RPBE on rescaled rev-vdW-DF2 geometries predicts that Nb in place of one Mo atom 4.6 Å below the Mo/Si-terminated tetragonal MoSi2(110) surface (remark: the same calculation in rev-vdW-DF2 missed its lab check on pure metals) has a substitutional formation energy E_form (Nb supplied by solid niobium, Mo removed to solid molybdenum) of 0.20 eV. r2SCAN+rVV10 on rescaled rev-vdW-DF2 geometries predicts that S substituting for one N atom 4.8 Å below the N-terminated (10-11) surface of TaN in the ε phase (remark: the same calculation in rev-vdW-DF2 missed its lab check on pure metals) has a substitution energy (S taken from gaseous H2S minus H2, N returned to gaseous NH3 minus 3/2 H2) of 2.90 eV. r2SCAN+rVV10 on rescaled rev-vdW-DF2 geometries gives the Sn_Si defect 0.7 Å beneath the Si/Ti-terminated (210) surface of TiSi (a > c > b) (remark: the same calculation in rev-vdW-DF2 missed its lab check on pure metals) a substitutional defect formation energy with chemical potentials from solid α-Sn and solid Si of 0.97 eV and an impurity segregation energy, E(this site) − E(same site type 5.0 Å deep) of -1.03 eV.